Task: estimate the r²SCAN ΔSCF on r²SCAN+rVV10 geometries result for a C atom (in C4H10AlO4; bonded to 2 O and 2 C) of the adsorbed product of the step O-AlMe(OiPr)* + O3 → O-AlMe(OCMe2-OOOH)* (earlier: AlMe2(OiPr) monomer binds at O-H and loses Me as CH4) on hydroxylated α-cristobalite SiO2(101) (single silanols, 4.9 OH/nm²) (surface concentration Γ = 0.61 nm⁻²) (remark: not checked against measurements; the product may have lower forms).
Answer: ΔEB(C 1s) relative to C bound to H, O and 2 C in the free Me2Al(OiPr) molecule 1.39 eV, initial-state part of the C 1s shift (relative to C bonded to H, O and 2 C in gaseous AlMe2(OiPr)) 2.15 eV and final-state (screening) part of the C 1s shift (relative to C bonded to H, O and 2 C in gaseous AlMe2(OiPr)) -0.76 eV